zinc telluride (F-43m) by r²SCAN -> direction-independent on-site spring constant k of tellurium 7.6 eV/Å²